Calculations on the recoil ejection of HfCl2 from the surface of amorphous HfO2 with 6.7 OH per nm², then modified (added HCl: 5.0 per nm²) (7.127 eV recoil of HfCl₂ as a whole along the outward surface normal, with 4 Hf-O and 1 Hf-Cl bonds to the surface and Hf 1.85 Å below the highest atom, 1.19 nm² cell, 0 K, single trajectory) with r2SCAN molecular dynamics (remark: may be off, as the trajectory didn't conserve energy well; a learned potential made the glass) yield a gain in potential energy (at 391.3 fs) of 5.07 eV, a gain in potential energy (at 488.8 fs) of 5.40 eV and a gain in potential energy (at 581.8 fs) of 5.60 eV. Calculations on the recoil ejection of RuO from the surface of initially clean Ru(0001) with 1.3 O atoms added per nm² (outward-normal kick to the whole RuO group incl. shared ligands, 9 Ru-Ru and 2 O-Ru bonds to the surface, Ru 1.09 Å below the highest atom, 0.76 nm² cell, 0 K, single trajectory at 10.3 eV recoil) with r2SCAN molecular dynamics yield a gain in potential energy (at 167.72 fs) of 8.63 eV. Calculations on one impact of a neutral 25 eV Kr atom on (100)-oriented Si slab with a 2×1 reconstruction and every dimer atom singly terminated by Br (normal incidence, aimed 0.1 Å from the highest Si atom, on a line passing 0.77 Å from an Br 2.1 Å above the top and 0.10 Å from an Si at the top, slab at 0 K, depths below the host's highest atom, negative above it) with r2SCAN molecular dynamics (remark: one trajectory, not a mean) yield a gain in potential energy (at 592.5 fs) of 9.53 eV and a gain in potential energy (at 634.5 fs) of 10.87 eV. Calculations on the recoil ejection of SO3 from the surface of monolayer of MoS₂ to which 5.7 O per nm² have been added (kick along the outward normal to the group SO3 as a whole with ligands that it shared with its neighbours, which has 1 S-Mo, 1 S-O and 1 O-Mo bonds to the surface and whose S lies 1.18 Å below the highest atom, 1.40 nm² cell at 0 K, one trajectory after a recoil of 3.903 eV) with r2SCAN molecular dynamics (remark: may be off, as the trajectory didn't conserve energy well) yield a gain in potential energy (at 19.75 fs) of 1.02 eV, a gain in potential energy (at 43.72 fs) of 1.48 eV, a gain in potential energy (at 79.5 fs) of 1.76 eV, a gain in potential energy (at 118.5 fs) of 2.27 eV and a gain in potential energy (at 160.49 fs) of 2.38 eV. Calculations on the recoil ejection of Al from the surface of initially bare Al(111), then modified (added F: 29.0 per nm²) (kick along the outward normal to the Al atom, which has 6 Al-F and 3 Al-Al bonds to the surface and lies 0.98 Å below the highest atom, 0.83 nm² cell at 0 K, one trajectory after a recoil of 22.91 eV) with r2SCAN molecular dynamics yield a gain in potential energy (at 35.24 fs) of 11.89 eV, a gain in potential energy (at 41.44 fs) of 13.29 eV, a gain in potential energy (at 49.55 fs) of 14.63 eV, a gain in potential energy (at 56.92 fs) of 14.97 eV and a gain in potential energy (at 66.52 fs) of 16.18 eV. With r2SCAN molecular dynamics, we obtain for one impact of a neutral 50 eV Ar atom on reconstructed variant of F-bearing amorphous SiO₂ (normal incidence, aimed 0.1 Å from the highest Si atom, on a line passing 0.89 Å from an F 0.8 Å above the top and 0.10 Å from an Si 0.4 Å below the top, slab at 0 K, depths below the host's highest atom, negative above it) (remark: one trajectory, not a mean; a learned potential made the glass) a gain in potential energy (at 0.8 fs) of -0.01 eV, a gain in potential energy (at 5 fs) of 0.11 eV, a gain in potential energy (at 9.2 fs) of 1.59 eV, a gain in potential energy (at 13.6 fs) of 9.08 eV, a gain in potential energy (at 18.7 fs) of 10.74 eV and a gain in potential energy (at 24.7 fs) of 15.69 eV. With r2SCAN molecular dynamics, we obtain for one impact of a neutral 75 eV Ar atom on clean Mo(110) surface (θ_i = 0° from the normal, aim point 0.1 Å off the topmost Mo, impact parameter b = 0.10 Å (top Mo) and 1.47 Å (Mo, 2.1 Å deep), T_slab = 0 K, depth = 0 at the topmost host atom, positive downward) (remark: one trajectory, not a mean) a gain in potential energy (at 22.6 fs) of 10.30 eV, a gain in potential energy (at 30.3 fs) of 13.85 eV, a gain in potential energy (at 37.5 fs) of 19.07 eV, a gain in potential energy (at 44.8 fs) of 16.07 eV, a gain in potential energy (at 52.1 fs) of 22.51 eV and a gain in potential energy (at 95.5 fs) of 36.15 eV. Calculations on the recoil ejection of N from the surface of β-Si3N4(0001) with 6.0 NH2 and 6.0 NH per nm² (kick along the outward normal to the N atom, which has 3 N-Si bonds to the surface and lies 2.10 Å below the highest atom, 1.50 nm² cell at 0 K, one trajectory after a recoil of 13.11 eV) with r2SCAN molecular dynamics yield a gain in potential energy (at 4.08 fs) of 1.42 eV, a gain in potential energy (at 8.67 fs) of 5.25 eV, a gain in potential energy (at 13.68 fs) of 8.57 eV, a gain in potential energy (at 23.83 fs) of 10.60 eV, a gain in potential energy (at 38.83 fs) of 11.98 eV and a gain in potential energy (at 67.33 fs) of 11.57 eV.